Calculated properties

| formula | symmetry | case | functional | remark | result |
|---|---|---|---|---|---|
| AgZn2BO4 | I-42m | conduction electrons | r²SCAN with spin–orbit coupling | The undoped crystal's own electrons and holes change the coefficient by 10 μV/K or more up to 10¹⁸ per cm³ at 900 K, and the second set's often at heavier doping and lower temperature too. Those values hang on the gap, and on giving electrons and holes the same relaxation time. r2SCAN usually makes a gap too narrow. HSE06 gives these bands a gap of 2.09 eV | thermopower S with 1e+18 carriers/cm³ at 900 K -434 uV/K; thermopower S with 1e+19 carriers/cm³ at 900 K -291 uV/K; thermopower S with 1e+20 carriers/cm³ at 900 K -122 uV/K |
| HfNb3O6 | R-3 | free holes | HSE06 with spin–orbit coupling | - | thermopower S with 1e+18 carriers/cm³ at 900 K 746 uV/K; thermopower S with 1e+19 carriers/cm³ at 900 K 548 uV/K; thermopower S with 1e+20 carriers/cm³ at 900 K 349 uV/K; thermopower S with 1e+21 carriers/cm³ at 900 K 152 uV/K |